Computed values

triclinic Co1 Ni3 Pt4 (P1, No. 1) by SevenNet-l3i5 (machine-learned potential) => G_Hill 69.27 GPa, Hill-averaged Young's modulus 188.6 GPa, highest phonon frequency at q = 0 for the cell used in the calculation 255.2 cm⁻¹, polycrystalline Poisson's ratio ν (Hill average) 0.361, polycrystalline longitudinal elastic wave velocity v_l 4.502 km s⁻¹, v_t (polycrystal) 2.099 km s⁻¹
orthorhombic Cd3 Hg1 S1 Se3 (Amm2, No. 38) by PBEsol => G_Hill 15.22 GPa, Hill-averaged Young's modulus 41.74 GPa, highest phonon frequency at q = 0 for the cell used in the calculation 259.2 cm⁻¹, ΔE_mix vs. Amm2 Cd3HgS4 and Amm2 Cd3HgSe4 8.999 meV atom⁻¹, polycrystalline Poisson's ratio ν (Hill average) 0.371, polycrystalline longitudinal elastic wave velocity v_l 3.495 km s⁻¹
tetragonal Ag8 Cd1 Sc10 Tl1 (I4/mmm, No. 139) by PET-MAD-S 1.6 (machine-learned potential) => G_Hill 34.43 GPa, Hill-averaged Young's modulus 90.13 GPa, highest phonon frequency at q = 0 for the cell used in the calculation 219.8 cm⁻¹, ΔE_mix vs. P4/mmm Sc5Ag4Cd and P4/mmm Sc5Ag4Tl -2.338 meV atom⁻¹, polycrystalline Poisson's ratio ν (Hill average) 0.309, polycrystalline longitudinal elastic wave velocity v_l 4.342 km s⁻¹
Rb2KAs (P63/mmc) by SevenNet-0 (machine-learned potential) => G_Hill 7.22 GPa, Hill-averaged Young's modulus 17.94 GPa, elastic stiffness c11 20.38 GPa, elastic stiffness c12 6.86 GPa, elastic stiffness c13 7.14 GPa, elastic stiffness c33 21.17 GPa